Calculated properties

compound; system; theory; remark; net areal density of Cu atoms added per cycle at 300 °C [atoms/nm²]; net areal density of Cu atoms added per cycle at 400 °C [atoms/nm²]
thermal Cu(hfac)(cod)/CH3CH2OH ALD process for Cu on Cu(111); doses: 10 Pa for 2 s then 100 Pa for 10 s, with 5 s purges, cod: 1,5-cyclooctadiene, hfac: hexafluoroacetylacetonate; a mean-field microkinetic model on rev-vdW-DF2 (worse than guessing on published processes); "this model missed its lab check; the precursor already loosens a ligand as it lands; the model has no sink for the precursor's carbon, so any that stays limits growth; no growth of Cu, with solid C favoured; that may be false, as this functional puts deposition too far uphill; a gap in growth may be false, as a full layer can jam in the model"; 0.00; 0.00